DFT results

Within ωB97M-V/SMD//B3LYP-D4, the transition state of OH⁻-mediated Sc-N bond scission in Sc(OH)F(H2O)-NHSc(OH)2(H2O) (a ScN cluster model) in aqueous solution (3 further explicit waters, etchant at 1 mol/L, hydrolysis; at this point: Sc-N breaks and H transfer) is found to have a Sc-N Wiberg bond order (bond to the leaving group) of 0.15, an intrinsic atomic orbital charge on the central Sc of 1.34 e and an intrinsic atomic orbital charge on the leaving N of -1.01 e. the transition state in the aqueous cleavage of the Sc-N bond of ScCl2(H2O)-NHSc(OH)2(H2O) (a cluster model of ScN) by OH⁻ (3 further explicit waters, etchant at 1 mol/L, hydrolysis; at this point: Sc-N breaks and H transfer) was studied in ωB97M-V/SMD//B3LYP-D4, where its Sc-N Wiberg bond order (bond to the leaving group) equals 0.17, its intrinsic atomic orbital charge on the central Sc equals 1.14 e and its intrinsic atomic orbital charge on the leaving N equals -0.94 e. the first transition state in the aqueous cleavage of the Sc-N bond of ScCl2(H2O)-NHSc(OH)2(H2O) (a cluster model of ScN) by HF with H3O⁺ (3 further explicit waters, etchant at 1 mol/L, its parts already together, a path on which the metal first binds the new group; at this point: Sc-F forms) was studied in ωB97M-V/SMD//B3LYP-D4, where its Sc-N Wiberg bond order (bond to the leaving group) equals 0.45, its intrinsic atomic orbital charge on the central Sc equals 1.19 e, its intrinsic atomic orbital charge on the leaving N equals -0.99 e and its Sc-F Wiberg bond order (forming bond) equals 0.11.